We ran r2SCAN+D3(BJ) on TeSe3O8 [Pm] and found that its harmonic average of the effective mass of holes over crystal directions is 1.831 m_0 and its highest zone-center phonon frequency of the computed cell is 928.2 1/cm.